## ZrTaSiGe (Pm)
PET-MAD-S 1.6 (machine-learned potential) results
lowest optical-branch frequency at the BZ center (negative for an imaginary mode): 93.67 cm⁻¹

## B20 RuSi, 1.5 GPa
PET-OMat-S (machine-learned potential) results
lowest optical-branch frequency at the BZ center (negative for an imaginary mode): 130.4 cm⁻¹

## Ti5W3C4 (#160)
PET-MAD-S 1.6 (machine-learned potential) results
lowest optical-branch frequency at the BZ center (negative for an imaginary mode): 25.68 cm⁻¹

## Sn3Si4Ge7 (R3m), R3m order with 29% unlike pairs
MACE-MPA-0 (machine-learned potential) results
lowest optical-branch frequency at the BZ center (negative for an imaginary mode): 29.48 cm⁻¹

## TiO2 (#137)
GGA-PBEsol results
lowest optical-branch frequency at the BZ center (negative for an imaginary mode): -101.9 cm⁻¹
average ε∞: 8.083
zero-frequency electronic refractive index (directional average): 2.843
birefringence n∥ − n⊥ relative to the optic axis: -0.446
experiment: TiO2 (phase not stated): refractive index = 2.71 (polymorph); TiO2 (rutile, P42/mnm): electronic permittivity = 7.37 (weighted mean over directions), size of the birefringence = 0.29 (at 589 nm, uniaxial positive)

## ordered Hg0.5Zn0.5Te (#160), (0001) plane strained biaxially by +1.2%
GGA-PBEsol results
lowest optical-branch frequency at the BZ center (negative for an imaginary mode): 25.22 cm⁻¹

## CrN (#187)
GGA-PBE results
lowest optical-branch frequency at the BZ center (negative for an imaginary mode): 558.9 cm⁻¹

## Sn2CGe (Pmm2)
PET-OMAD-S (machine-learned potential) results
remark: doubtful: it relaxed to a cell whose proportions differ from the given one's by over 8%
lowest optical-branch frequency at the BZ center (negative for an imaginary mode): 55.02 cm⁻¹

## LiAsSe2 (#12), initial structure: C2/m
GGA-PBEsol results
lowest optical-branch frequency at the BZ center (negative for an imaginary mode): 67.83 cm⁻¹

## BaPbF2I2 (#166)
RPBE results
lowest optical-branch frequency at the BZ center (negative for an imaginary mode): -122.4 cm⁻¹

## Ga5AlAs5P (#156)
GGA-PBEsol results
lowest optical-branch frequency at the BZ center (negative for an imaginary mode): 37.80 cm⁻¹

## AuGaNCl (#160)
PET-OMAD-S (machine-learned potential) results
lowest optical-branch frequency at the BZ center (negative for an imaginary mode): -83.76 cm⁻¹

## t-HfO2, under uniaxial strain of +3% in the [100] direction
LDA results
lowest optical-branch frequency at the BZ center (negative for an imaginary mode): -64.92 cm⁻¹

## InPbSe2 (P4/mmm)
MACE-MPA-0 (machine-learned potential) results
lowest optical-branch frequency at the BZ center (negative for an imaginary mode): 31.80 cm⁻¹

## AgBP2S6, free-standing 2D crystal
r2SCAN+rVV10 results
lowest optical-branch frequency at the BZ center (negative for an imaginary mode): 44.55 cm⁻¹

## alpha-quartz SiO2 (#152), (0001) plane strained biaxially by +2.25%
GGA-PBEsol results
lowest optical-branch frequency at the BZ center (negative for an imaginary mode): 107.2 cm⁻¹